First-principles data

| compound | space group | system | functional | remark | result |
|---|---|---|---|---|---|
| N2Sc3 | #166 | S_N defect, 1 out of 14 | vdW-DF-cx | - | density of states within about 0.4 eV of the Fermi level 0.607 states/eV per atom |
| SnAg2InBi | P3m1 | - | PBEsol | - | density of states within about 0.4 eV of the Fermi level 0.382 states/eV per atom |
| Al2CoCu3Hf2 | #156 | Ni_Cu defect (next to 3 Al, 3 Co, 1 Cu and 4 Hf), 1 out of 12 | LDA | - | density of states within about 0.4 eV of the Fermi level 0.528 states/eV per atom |
| AlLa2Pd3Si4 | #115 | V_Si^× defect (site 1 of 3), periodic cell with 40 atoms | HISS | - | density of states within about 0.4 eV of the Fermi level 0.287 states/eV per atom |
| ScFe2Pt9 | P4/mmm | neutral Pt vacancy (site 1 of 4), 24-atom cell | PBEsol | not the ground state | density of states within about 0.4 eV of the Fermi level 0.945 states/eV per atom; spin polarisation near the Fermi level -23.13 %; net spin moment of the cell 17.01 μB; largest spin moment on one atom 3.301 μB |
| Al2BaPt2 | #129 | Pt_i^× defect, periodic cell with 30 atoms | OFR2 | - | density of states within about 0.4 eV of the Fermi level 0.506 states/eV per atom |
| RuZr5 | #123 | Y_Zr defect (site 3 of 3), 1 out of 20 | BEEF-vdW | - | density of states within about 0.4 eV of the Fermi level 1.184 states/eV per atom |
| Ga3N2As | P3m1 | - | LDA | - | density of states within about 0.4 eV of the Fermi level 0.109 states/eV per atom |
| Al3Ru8Ti5 | #10 | Ru_Ti^× defect (next to 1 Al, 8 Ru and 5 Ti), periodic cell with 32 atoms | rev-vdW-DF2 | - | density of states within about 0.4 eV of the Fermi level 0.520 states/eV per atom |
| Ti5Mo3 | Pmm2 | - | LDA | - | density of states within about 0.4 eV of the Fermi level 1.468 states/eV per atom |
| Sb2VZr6 | #157 | - | MS1 | - | density of states within about 0.4 eV of the Fermi level 0.856 states/eV per atom |
| BBaPd4 | #62 | Pt_Pd defect (11-fold site), 1 out of 16 | r²SCAN | - | density of states within about 0.4 eV of the Fermi level 0.279 states/eV per atom |
| In7Mg | #225 | Mg_i^× defect, periodic cell with 32 atoms | r²SCAN | doubtful | density of states within about 0.4 eV of the Fermi level 0.438 states/eV per atom |
| FeHfIrTi | #216 | Hf_Ir^× defect, periodic cell with 32 atoms | optB88-vdW | - | density of states within about 0.4 eV of the Fermi level 0.748 states/eV per atom; spin polarisation near the Fermi level 24.67 %; net spin moment of the cell 4.486 μB; largest spin moment on one atom 1.114 μB |
| AgBaGaMg2 | #107 | Rb_Ba defect, 1 out of 5 | PBEsol | - | density of states within about 0.4 eV of the Fermi level 0.628 states/eV per atom |
| CoIrLa6Pt2 | #146 | - | PBEsol | - | density of states within about 0.4 eV of the Fermi level 0.797 states/eV per atom |
| Ga6HfO2Zr9 | #38 | two solute atoms near each other | optPBE-vdW | - | density of states within about 0.4 eV of the Fermi level 0.615 states/eV per atom |
| OSc4Zr | #2 | - | PBEsol | - | density of states within about 0.4 eV of the Fermi level 1.133 states/eV per atom |
| Ag3Al4 | R3 | neutral Al interstitial, 28-atom cell | HSE06 | - | density of states within about 0.4 eV of the Fermi level 0.282 states/eV per atom |
| Ba6FO5 | #12 | - | vdW-DF3-opt1 | - | density of states within about 0.4 eV of the Fermi level 0.184 states/eV per atom |
| CoCuAl | I4mm | - | r²SCAN | - | density of states within about 0.4 eV of the Fermi level 0.587 states/eV per atom |
| B3C5U4 | #25 | Sc_U defect (site 1 of 4), doped with 25% scandium | PBEsol | - | density of states within about 0.4 eV of the Fermi level 0.849 states/eV per atom |
| Cu3IrMg4 | #123 | Cu_Ir^× defect, periodic cell with 32 atoms | r²SCAN | - | density of states within about 0.4 eV of the Fermi level 0.337 states/eV per atom |
| CoNi3Rh12 | #123 | Ir_Rh defect (site 1 of 5), doped with 8.33% iridium | r²SCAN | - | density of states within about 0.4 eV of the Fermi level 1.085 states/eV per atom; spin polarisation near the Fermi level -20.39 %; largest spin moment on one atom 2.132 μB |
| In2NOY6 | #225 | V_O^× defect, periodic cell with 40 atoms | r²SCAN | - | density of states within about 0.4 eV of the Fermi level 0.546 states/eV per atom |
| Ge3Ni3Si | #8 | - | LDA | - | density of states within about 0.4 eV of the Fermi level 0.362 states/eV per atom |
| CaCu6Sb4 | #143 | - | MVS | - | density of states within about 0.4 eV of the Fermi level 0.355 states/eV per atom |
| NbRu6Al5 | C2/m | Pb substituting for Al (site 3 of 3), 1 in 10 | r²SCAN | - | density of states within about 0.4 eV of the Fermi level 0.574 states/eV per atom |
| Sc4Au3In | R-3m | neutral Sc-on-Au antisite (8-fold site), 32-atom cell | r²SCAN | - | density of states within about 0.4 eV of the Fermi level 0.863 states/eV per atom |
| Sc4BiS2 | P21/m | neutral Sc vacancy (4-fold site), 28-atom cell | PBEsol | - | density of states within about 0.4 eV of the Fermi level 0.619 states/eV per atom |
| CoFe3Ni3Pt | #69 | - | PBEsol | - | density of states within about 0.4 eV of the Fermi level 0.930 states/eV per atom; spin polarisation near the Fermi level -36.19 %; largest spin moment on one atom 2.755 μB |
| Co4CuNi | #146 | V_Cu^× defect, periodic cell with 24 atoms | HISS | doubtful: the cells may be in different spin or electronic states, so their differences needn't come from the stated change | density of states within about 0.4 eV of the Fermi level 0.215 states/eV per atom; spin polarisation near the Fermi level -7.08 %; net spin moment of the cell 35.42 μB; largest spin moment on one atom 2.200 μB |